{"formula": "CaFeTeO6", "sg": "P312", "case": "neutral O interstitial, 27-atom cell", "xc": "HLE17", "net spin magnetisation per cell [Bohr magnetons]": 8, "highest spin magnetic moment among all atomic sites [Bohr magnetons]": 1.998}